Hg$_{2}$Er (P6/mmm) / r²SCAN (remark: 4f levels left out) / density of states at the Fermi level with spin-orbit coupling 0.50 per eV per atom
Y6CO3N2 (C2/m) / r²SCAN / wavelength at the reflectance minimum 590 nm / reflectance at the dip minimum 2 %
EuB$_{2}$Se$_{4}$ (I422) / r²SCAN / 5d orbital population per Eu atom (occupied states) 1.2 / 4f orbital population per Eu atom (occupied states) 7.0 / VBM-referenced center of mass of the occupied Eu 4f partial DOS -0.11 eV / 2p orbital population per B atom (occupied states) 2.3 / 4p orbital population per Se atom (occupied states) 4.3 / VBM-referenced center of mass of the occupied Se 4p partial DOS -4.33 eV
V2Ni9Pd (P4/mmm) / r²SCAN / 3d orbital population per V atom (occupied states) 3.9 / centre of gravity of the occupied V 3d states with respect to the Fermi energy -2.89 eV / 3d orbital population per Ni atom (occupied states) 8.8 / centre of gravity of the occupied Ni 3d states with respect to the Fermi energy -2.23 eV / 4d orbital population per Pd atom (occupied states) 9.4 / centre of gravity of the occupied Pd 4d states with respect to the Fermi energy -3.39 eV
Cs2TiF6 (Fm-3m) / r²SCAN / first-neighbor distance r(Ti–F) 1.87 angstrom / first-neighbor distance r(Cs–F) 3.22 angstrom
Ga2Te2IBr (Cm) / r2SCAN+SOC / spin splitting of the valence band 18 meV / valence-band linear Rashba/Dresselhaus spin-splitting coefficient 0.41 eV Å / conduction-band spin splitting Δ$_{c}$ 5 meV
Np$_{2}$CuAgO$_{8}$ (P$\bar{1}$) / r²SCAN / energy above the convex hull 43 meV/atom / cohesive energy 5.29 eV/atom / density 8.22 g/cm3 / spin-orbit-corrected formation energy per atom -2.147 eV/atom
GaMnTlF$_{6}$ (P312) / r2SCAN+U / volume 17 Å3/atom
ordered Hg$_{0.5}$Cd$_{0.5}$Cl (R$\bar{3}$m) / r2SCAN+rVV10 / calculated direct band gap with SOC 2.54 eV
gamma-WFe$_{2}$O$_{6}$ / r2SCAN+U / CBM effective mass 4.90 mₑ
InZn$_{3}$Ca$_{2}$ (Cm) / r²SCAN / hyperbolic spectral bandwidth Δ(ħω) 0.00 eV / interband ε$_{2}$ averaged over 800–2500 nm 38
Au$_{3}$BaSi (P4/nmm) / r²SCAN / single-crystal elastic constant C11 92.0 GPa / single-crystal elastic constant C12 65.0 GPa / single-crystal elastic constant C13 71.8 GPa / single-crystal elastic constant C33 116 GPa / single-crystal elastic constant C44 32.4 GPa / single-crystal elastic constant C66 39.6 GPa
Zn$_{4}$IrRhSi$_{2}$ (P$\bar{6}$m2) / r²SCAN / elastic shear modulus 69.0 GPa / Young's modulus of elasticity 181 GPa / Poisson's ratio (μ) 0.31 / density 8.74 g/cm3 / bulk modulus (K) 155 GPa / A^U 0.57
AuMgLaSi$_{2}$ (I$\bar{4}$m2) / r²SCAN / calculated band gap E$_{g}$ 0.0 eV
Pt$_{2}$TaMg (Pmm2) / r²SCAN / imaginary dielectric function ε$_{2}$ (interband only) at 0.5 eV 40 / imaginary dielectric function ε$_{2}$ (interband only) at 0.75 eV 43 / imaginary dielectric function ε$_{2}$ (interband only) at 1 eV 37 / imaginary dielectric function ε$_{2}$ (interband only) at 1.25 eV 23 / imaginary dielectric function ε$_{2}$ (interband only) at 1.5 eV 20 / imaginary dielectric function ε$_{2}$ (interband only) at 2 eV 18
Na2Cr2SnS6 (C2/m) / r²SCAN / 3d orbital population per Cr atom (occupied states) 4.7 / VBM-referenced center of mass of the occupied Cr 3d partial DOS -1.63 eV / 5s orbital population per Sn atom (occupied states) 1.2 / VBM-referenced center of mass of the occupied Sn 5s partial DOS -7.70 eV / 5p orbital population per Sn atom (occupied states) 2.0 / 3p orbital population per S atom (occupied states) 4.8
CsNH2SO3 (P21/c) / r2SCAN shifted to the HSE06 gap / static index of refraction (electronic only) 1.57 / ε$_{∞}$ 2.46 / refractive index at 589 nm 1.58 / long-wavelength refractive-index anisotropy 0.021 / optical anisotropy Δn (589 nm) 0.021 / Abbe coefficient 75
Re3Fe2 (P4132) / r²SCAN (remark: metallic, and in good metals electrons carry most of the heat) / K/G 4.27 / longitudinal wave speed c$_{L}$ 4.74 km/s / shear wave velocity 2.00 km/s / average sound velocity 2.26 km/s / Debye temperature θ$_{D}$ 285 K / amorphous limit of the lattice thermal conductivity 0.87 W m⁻¹ K⁻¹
Al$_{2}$Cu$_{2}$PdFeHf$_{2}$ (P$\bar{4}$m2) / r²SCAN / largest sphere-integrated spin magnetisation 1.94 Bohr magnetons
NiCu$_{2}$Si (P4/mmm) / r²SCAN / absorption cross section per particle volume (C$_{abs}$/V) for a small sphere immersed in water, 400 to 700 nm 21 μm²/μm³ / absorption cross section per particle volume (C$_{abs}$/V) for a small sphere immersed in water, 700 to 1350 nm 7.0 μm²/μm³
MgFeRh2 (P4/mmm) / r²SCAN / first-neighbor distance r(Fe–Rh) 2.62 angstrom / first-neighbor distance r(Mg–Rh) 2.62 angstrom
Na$_{5}$At$_{4}$Cl (I4/mmm) / r2SCAN+rVV10 / calculated band gap E$_{g}$ 3.3 eV
KMoO$_{8}$P$_{2}$ (P2$_{1}$/c) / r2SCAN+U shifted to the HSE06 gap / direct absorption onset at α = 1 μm⁻¹ 3.40 eV / calculated energy difference ΔE (absorption onset minus band gap) 0.18 eV / direct absorption onset at α = 10 μm⁻¹ 4.81 eV / α$_{dir}$(589 nm) 0.00 per μm / maximum theoretical PV efficiency for a 0.5-micrometer-thick absorber (direct absorption only) 0.8 %
Cu(NH3)Cl (I213) / r2SCAN+rVV10 / K/G 2.69 / longitudinal wave speed c$_{L}$ 3.66 km/s / shear wave velocity 1.82 km/s / average sound velocity 2.05 km/s / Debye temperature θ$_{D}$ 268 K / amorphous limit of the lattice thermal conductivity 0.79 W m⁻¹ K⁻¹
Zn$_{4}$Au$_{2}$Ca (P4$_{2}$/mnm) / r²SCAN / absorption cross section per particle volume (C$_{abs}$/V) for a small sphere immersed in water, 400 to 700 nm 14 μm²/μm³ / absorption cross section per particle volume (C$_{abs}$/V) for a small sphere immersed in water, 700 to 1350 nm 4.4 μm²/μm³
CrCu$_{2}$Rb$_{2}$S$_{4}$ (P4$_{2}$/mcm) / r²SCAN / 4p orbital population per Rb atom (occupied states) 6.0 / VBM-referenced center of mass of the occupied Rb 4p partial DOS -11.83 eV / 3d orbital population per Cu atom (occupied states) 9.7 / VBM-referenced center of mass of the occupied Cu 3d partial DOS -2.46 eV / 3d orbital population per Cr atom (occupied states) 4.9 / VBM-referenced center of mass of the occupied Cr 3d partial DOS -3.03 eV
RhCuSiS$_{4}$ (Imma) / r²SCAN / single-crystal elastic constant C11 204 GPa / single-crystal elastic constant C12 60.5 GPa / single-crystal elastic constant C13 76.9 GPa / single-crystal elastic constant C22 199 GPa / single-crystal elastic constant C23 87.1 GPa / single-crystal elastic constant C33 184 GPa
V$_{2}$CrTe$_{2}$Se$_{4}$ (Pc) / HSE / calculated band gap E$_{g}$ 0.0 eV
VHf$_{3}$S$_{8}$ (C2/m) / r2SCAN+rVV10 / calculated band gap E$_{g}$ 0.0 eV
Sn$_{4}$Pd$_{3}$NiCa$_{2}$ (P$\bar{4}$m2) / r²SCAN / real relative permittivity (n² − k²) at 633 nm -9.3 / ε″(633 nm) 10
Sr3MgO (Pm-3m) / r2SCAN+rVV10 / Sr-site V$_{zz}$ -6.85 ×10²¹ V/m² / η$_{Q}$(Sr) 0.00 / magnitude of C$_{Q}$(Sr) 50.5 MHz / highest pure quadrupole resonance frequency of strontium 8.42 MHz / Mg-site V$_{zz}$ 0.00 ×10²¹ V/m² / O-site V$_{zz}$ 0.00 ×10²¹ V/m²
BaPt2InSn (P21/m) / r²SCAN / L* 82 / CIELAB a* -5 / CIE 1976 b* coordinate 17 / chroma (C*$_{ab}$) 18